Crystal; Symmetry; Case; measured; Method; Elastic modulus C44 [GPa]; Polycrystalline Poisson's ratio ν (Hill average); Longitudinal acoustic velocity (polycrystalline average) [km/s]; Polycrystalline transverse sound velocity [km/s]; Debye temperature from elastic constants [K]
MnFe4Co15; P4/mmm; -; -; PET-OMat-S (machine-learned potential); 120.8; 0.270; 5.317; 2.985; 444.2
Au1 Mg1 Zr1; #189; -; -; SevenNet-l3i5 (machine-learned potential); 33.53; 0.424; 3.739; 1.358; 168.2
Co4 Cu3; #139; -; -; MACE-MPA-0 (machine-learned potential); 105.0; 0.293; 5.291; 2.861; 422.6
Hf1 Ir8 Mg3; #156; -; -; MACE-MPA-0 (machine-learned potential); 27.72; 0.394; 4.280; 1.791; 237.5
titanium; #225; -; Ti (P63/mmc): Poisson's ratio = 0.32 (298 K), longitudinal speed of sound = 6100 m/s (typical value), transverse speed of sound = 3.19 km/s, Debye temperature = 430 K (approximate value); DFT (LDA); 55.35; 0.369; 5.863; 2.673; 355.9
Al2 As3 Ga2 Sb1; #160; on the lattice of Ga2Al2P3Sb; -; PET-MAD-S 1.6 (machine-learned potential); 32.56; 0.317; 5.251; 2.718; 321.3
Si1 V2; #140; -; -; MACE-MPA-0 (machine-learned potential); 100.3; 0.307; 7.198; 3.796; 536.0
Au1 Cu5 Pt4; #123; -; -; PET-OMat-S (machine-learned potential); 77.54; 0.365; 3.999; 1.843; 256.5
TiIrRhGa; I-4m2; -; -; PET-MAD-S 1.6 (machine-learned potential); 100.6; 0.305; 5.191; 2.751; 377.6
Sc4Rh3Cu; P4/mmm; -; -; MACE-MPA-0 (machine-learned potential); 48.43; 0.314; 5.195; 2.705; 351.0
C2 Sc4 Se1 Sn1; #187; -; -; PET-OMat-S (machine-learned potential); 56.90; 0.213; 6.323; 3.819; 483.8
Al3 Co4 Cr1; #123; -; -; MACE-MPA-0 (machine-learned potential); 138.2; 0.279; 6.761; 3.740; 548.6
Co1 Hf3 Sb2 Sc3; #189; -; -; PET-OMat-S (machine-learned potential); 59.96; 0.284; 4.282; 2.353; 280.9
Li1 Nb1 Rh1 Tl1; #216; -; -; BLYP; 50.95; 0.353; 4.114; 1.960; 254.5
Cd2 Hg2 S1 Se3; #160; -; -; Stillinger-Weber (force field); 23.12; 0.294; 3.611; 1.951; 215.6
Ba2 Ca1 S3; #164; on the lattice of Ba2SrS3; -; PET-OMAD-S (machine-learned potential); 29.68; 0.236; 4.325; 2.543; 269.8